Computed values

Within r2SCAN+rVV10, one He atom on free-standing monolayer 1H-WS2 with a vacancy of one W and three of its S neighbours (cut from the upper face) (in its physisorption well on the way out below) (remark: the defect has reconstructed, with an atom moved to another site) is found to have a height above the sheet's mid-plane of -3.72 Å, a lateral distance from the defect's centre of 1.85 Å, a Bader charge of He of -0.01 e, a shortest distance from the guest He to the sheet's W of 4.06 Å, a shortest distance from the guest He to the sheet's S of 3.71 Å and a largest displacement of an atom of the sheet of 0.00 Å.
Within r2SCAN+rVV10, one Re atom on free-standing monolayer 1T-ZrS2 with one S vacancy in the upper face (at the transition state for passing through) is found to have a height above the sheet's mid-plane of -0.03 Å, a Bader charge of Re of -0.24 e, a Hirshfeld moment of Re of 0.45 μB, a net spin moment of 1 μB, a shortest Re-S distance of 2.39 Å and a shortest Re-Zr distance of 2.41 Å.
Within r2SCAN+rVV10, individual Mg atom on a free-standing 1H-MoSe2 membrane with a defect cut from its upper face by removing one Mo and three Se atoms bonded to it (deposited from above, final relaxed position) (remark: this method missed its lab check) is found to have a height above the sheet's mid-plane of 0.47 Å.
Within r2SCAN+rVV10, single Cs atom on free-standing monolayer 1H-MoTe2 with one Te of the top layer substituted by O (at the saddle point for penetration through the sheet) is found to have a height above the sheet's mid-plane of -1.53 Å, a Bader charge of Cs of 0.61 e, a Hirshfeld moment of Cs of 0.00 μB, a net spin moment of 1 μB, a shortest Cs-O distance of 2.81 Å and a shortest Cs-Te distance of 3.02 Å.
Within r2SCAN+rVV10, a single In atom on free-standing 1L 1H-MoS2 with one S vacancy in the upper face at ε = +2% (biaxial tension) (adsorbed state for incidence from below) (remark: this method missed its lab check) is found to have a height above the sheet's mid-plane of -3.66 Å.
Within r2SCAN+rVV10, individual Ca atom on a free-standing 1H-MoSe2 membrane with a defect cut from its upper face by removing one Mo and three Se atoms bonded to it (adsorbed state for incidence from below) (remark: this method missed its lab check) is found to have a height above the sheet's mid-plane of -1.98 Å.
Within r2SCAN+rVV10, one Ca atom on free-standing monolayer 1T-PtS2 with one S vacancy in the upper face (where it lands from above) (remark: this method missed its lab check) is found to have a height above the sheet's mid-plane of 2.02 Å.
Within r2SCAN+rVV10, single Sr atom on freestanding 1T-ZrS2 monolayer with one S vacancy in the top S layer (at the preferred binding site) is found to have a height above the sheet's mid-plane of 3.23 Å, a Bader charge of Sr of 1.57 e, a Hirshfeld moment of Sr of 0.03 μB, a net spin moment of 2 μB, a shortest Sr-S distance of 2.73 Å and a shortest Sr-Zr distance of 3.78 Å.